formula  symmetry  case  method  result
Rh-Ag-Cu compound Rh$_{3}$AgCu$_{4}$  #156  Mn$_{\mathrm{Cu}}$ center (next to 6 Cu and 6 Rh), 6.25% Mn  DFT-PBEsol  lattice constant a 2.659 Å; c-axis length 17.03 Å; ⟨d$_{NN}$⟩ (dopant site, 12-fold coordination) 2.628 Å; volume change per atom 0.184 %
aluminum boride (AlB$_{2}$)  #191  Pb$_{\mathrm{Al}}$ center, 1 in 18  DFT-PBEsol  lattice constant a 3.013 Å; c-axis length 3.356 Å; ⟨d$_{NN}$⟩ (dopant site, 12-fold coordination) 2.559 Å; volume change per atom 3.914 %
Zr2InC MAX phase  P63/mmc  B substituting for C, 1 in 8  DFT-PBEsol  lattice constant a 3.341 Å; c-axis length 14.98 Å; ⟨d$_{NN}$⟩ (dopant site, 6-fold coordination) 2.329 Å; volume change per atom 0.901 %
Bi3Se4  R-3m  S substituting for Se (6-fold site), 25% S  PBE+D3(BJ)  lattice constant a 4.289 Å; c-axis length 36.24 Å; ⟨d$_{NN}$⟩ (dopant site, 6-fold coordination) 2.965 Å; volume change per atom -2.900 %